| Compound | Space group | Case | Method | Result |
|---|---|---|---|---|
| Al2SnSe | I-42d | - | r2SCAN-L | average electron effective mass 0.10 mₑ |
| MgTaIrZn | F-43m | (110) slab, t_film = 8.9 Å | GAM | work function 4.21 eV |